Computed values

[PBEsol+D3(BJ)] (010) S2 Se1 Zn3 surface in Imm2, 17.3 Å slab: conduction band minimum below the vacuum level = 3.94 eV
[PBE] (100) Al2 As3 Ga3 P2 surface in Imm2, 6.0 Å slab: conduction band minimum below the vacuum level = 4.89 eV
[PBE] LaTi2TaO8 in I-4m2, (100) surface, 10.6 Å film: conduction band minimum below the vacuum level = 3.99 eV
[PBE] karrooite (MgTi2O5) in Cmcm, (010) surface, 9.8 Å film: conduction band minimum below the vacuum level = 5.09 eV
[PBEsol] In2Ga4SeS5, Zn substituting for Ga (site 1 of 4) in a sheet, 1 in 12: conduction band minimum below the vacuum level = 5.57 eV
[LDA] S5 Se1 W3, nanosheet (remark: doubtful): conduction band minimum below the vacuum level = 3.81 eV
[r²SCAN+rVV10] ordered InSe0.5S0.5 in R3m, nanosheet, 2-layer (remark: doubtful): conduction band minimum below the vacuum level = 4.68 eV
[r²SCAN] (11-20) C1 Ge5 Si2 surface in P3m1, 9.4 Å slab: conduction band minimum below the vacuum level = 4.53 eV
[HSE06@PBE] (010) Cs1 In1 Te3 surface in P2_1/c, 19.9 Å slab: conduction band minimum below the vacuum level = 2.93 eV
[LDA] SnSi5 in Imm2, (010) surface, 17.8 Å film, hydrogen-capped: conduction band minimum below the vacuum level = 3.92 eV
[PBE] (010) Au2 Cs1 Rb1 Se2 surface in Amm2, 7.2 Å slab: conduction band minimum below the vacuum level = 2.57 eV
[LDA] (010) La1 O4 Ta1 surface in C2/c, 17.1 Å slab: conduction band minimum below the vacuum level = 3.51 eV
[PBE+D3(BJ)] Pt1 S1 Se1 in P2_1/m, nanosheet, 1 monolayer: conduction band minimum below the vacuum level = 4.43 eV
[PBE+D3(BJ)] As2Te3 in C2/m, sheet, 2 layers: conduction band minimum below the vacuum level = 4.17 eV
[r²SCAN] (11-20) Be1 Mg1 O2 surface in P3m1, 9.1 Å slab: conduction band minimum below the vacuum level = 1.50 eV
[r²SCAN] 3R-MoSe2, nanosheet, 3-layer (remark: doubtful): conduction band minimum below the vacuum level = 4.00 eV